We ran r2SCAN meta-GGA on an O vacancy near the interface of amorphous Y2O3 on amorphous SiO2 (1.3 Å into the amorphous Y2O3 from interface 1, total charge 0, reaction: among the atoms of the O vacancy + H2, a step that breaks Y-O, Y-H, Y-O and Y-H and forms Y-H, Y-O, Y-H and Y-H) (remark: one path at one site in one model; a more direct path may be much lower; an end point may not be fully relaxed; more than one step, with one saddle converged; the path dips below its end; only H's modes are counted, with one too many at the saddle; not checked against measurements) and found that its forward-barrier shift from zero-point motion with hydrogen is -0.004 eV, its zero-point energy correction to the forward activation energy, with deuterium is -0.003 eV, its zero-point shift of the backward barrier, protium is -0.041 eV, its zero-point contribution to the barrier of the back reaction with deuterium is -0.029 eV, its zero-point energy correction to the reaction energy, with hydrogen is 0.038 eV and its change in reaction energy due to zero-point energy, deuterated is 0.027 eV.
When oxygen vacancy near the interface of (110)-oriented In0.5Ga0.5As with Al2O3 (0.3 Å into the amorphous Al2O3 from interface 1, the upper (110) face of In0.5Ga0.5As against Al2O3, total charge +2, reaction: H in the O vacancy + H on a nearby anion → the vacancy + H2) is calculated with r2SCAN meta-GGA (remark: one path at one site in one model; an end point may not be fully relaxed; more than one step, with one saddle converged; the path dips below its start; only H's modes are counted, with one too many at the saddle; not checked against measurements), the forward-barrier shift from zero-point motion with hydrogen is -0.111 eV, the zero-point energy correction to the forward activation energy, with deuterium is -0.079 eV, the zero-point shift of the backward barrier, protium is -0.051 eV, the zero-point contribution to the barrier of the back reaction with deuterium is -0.036 eV, the zero-point energy correction to the reaction energy, with hydrogen is -0.060 eV and the change in reaction energy due to zero-point energy, deuterated is -0.043 eV.
When the reaction Ru(EtCp)2* → Ru(cyclo[C(CH2CH3)CCHCHCH])(EtCp)* + H* on Ru(10-15) precovered with 1.2 (EtCp) per nm² (1.69 nm² cell) is calculated with rev-vdW-DF2, the zero-point energy contribution to the forward activation barrier is -0.20 eV.
When a non-defective Ga–O bond near the interface of amorphous SiO2 on the β-Ga2O3(-201) surface (0.0 Å into the β-Ga2O3 from interface 1, total charge 0, reaction: Ga-O + NH3 → Ga-NH2 + H-O) is calculated with r2SCAN meta-GGA (remark: one path at one site in one model; only H's modes are counted, with one too many at the saddle; not checked against measurements), the forward-barrier shift from zero-point motion with hydrogen is -0.033 eV, the zero-point energy correction to the forward activation energy, with deuterium is -0.024 eV, the zero-point shift of the backward barrier, protium is -0.011 eV, the zero-point contribution to the barrier of the back reaction with deuterium is -0.008 eV, the zero-point energy correction to the reaction energy, with hydrogen is -0.023 eV and the change in reaction energy due to zero-point energy, deuterated is -0.016 eV.